Calculated properties

When a zinc antisite on the gallium site paired with the oxygen vacancy in IGZO (space group P2/m, No. 10) (cation-ordered structure, O site coordinated by 2 Ga + 2 Zn (mean distance 1.99 Å), total magnetic moment 1 μB for q = 0 and 0 μB for q = -1) is calculated with r2SCAN + one-dimensional multiphonon theory with HSE06 coupling (remark: one charge is never the lowest (negative U); one charge would lose its carrier to a band; other routes probably dominate; such values missed their lab check badly, and real capture can be far faster), the σp (direct multiphonon, 300 K, q = -1) is 1.4e-18 cm². We ran HISS + one-dimensional multiphonon theory with HSE06 coupling on interstitial Au in alpha-quartz SiO2 (space group P3221) (net spin 1 μB at charge 0 and 0 μB at charge -1, in a metastable form at charge -1) (remark: one charge is never the lowest (negative U); such values missed their lab check badly, and real capture can be far faster) and found that its σn(T = 300 K) for direct multiphonon capture of an electron at a defect of charge 0 is 3.5e-18 cm². We ran DD-r2SCAN + one-dimensional multiphonon theory with HSE06 coupling on interstitial oxygen in monoclinic hafnium oxide (space group P2₁/c, No. 14) (total magnetic moment 1 μB for q = +1 and 0 μB for q = 0) (remark: one vibration describes it poorly; the host also self-traps holes; from an extrapolated curve; near or past the s-wave limit, so it only shows fast capture; such values missed their lab check badly, and real capture can be far faster) and found that its σp (direct multiphonon, 300 K, q = 0) is 2.2e-14 cm². When an antimony atom occupying a nitrogen lattice site in wurtzite gallium nitride (space group P6₃mc, No. 186) (total magnetic moment 2 μB for q = +2 and 1 μB for q = +1) is calculated with DD-r2SCAN + one-dimensional multiphonon theory with HSE06 coupling (remark: the spin is unsure; from an extrapolated curve; such values missed their lab check badly, and real capture can be far faster), the σp (direct multiphonon, 300 K, q = +1) is 4.3e-17 cm². When As on O's site in beta-Ga2O3 (space group C2/m) (on the O site with 3 Ga neighbours at a mean 1.91 Å, net spin 0 μB at charge +1 and 1 μB at charge 0, in a metastable form at charge +1) is calculated with HSE06 + one-dimensional multiphonon theory (remark: a lower electronic state was found; one charge is never the lowest (negative U); one vibration describes it poorly; the host also self-traps holes; such values missed their lab check badly, and real capture can be far faster), the σp (direct multiphonon, 300 K, q = 0) is 1.8e-22 cm², the σp (direct multiphonon, 150 K, q = 0) is 1e-22 cm², the σp (direct multiphonon, 450 K, q = 0) is 5.4e-22 cm², the direct multiphonon hole capture coefficient at 300 K for the defect in charge state 0 is 1.1e-15 cm³/s and the local Arrhenius activation energy of the cross-section for capturing a hole at charge 0, near 300 K is 0.05 eV. We ran r2SCAN + one-dimensional multiphonon theory with HSE06 coupling on C on Ge's site next to a vacancy of Ge in diamond-cubic Ge (space group Fd-3m) (net spin 2 μB at charge -2 and 1 μB at charge -3) (remark: the spin is unsure; depends on the cell's size; one charge would lose its carrier to a band; such values missed their lab check badly, and real capture can be far faster) and found that its σn(T = 300 K) for direct multiphonon capture of an electron at a defect of charge -2 is 1.8e-19 cm². When interstitial nitrogen in beta-silicon nitride (space group P6₃/m, No. 176) (total magnetic moment 0 μB for q = +1 and 1 μB for q = 0) is calculated with HISS + one-dimensional multiphonon theory with HSE06 coupling (remark: other routes probably dominate; such values missed their lab check badly, and real capture can be far faster), the σp (direct multiphonon, 300 K, q = 0) is 1.2e-17 cm². We ran r2SCAN + one-dimensional multiphonon theory with HSE06 coupling on substitutional gold paired with hydrogen at an interstitial site in c-silicon (total magnetic moment 1 μB for q = +1 and 2 μB for q = 0) (remark: the spin is unsure; the carrier changes its orbital on the way; from an extrapolated curve; such values missed their lab check badly, and real capture can be far faster) and found that its σp (direct multiphonon, 300 K, q = 0) is 2.6e-14 cm².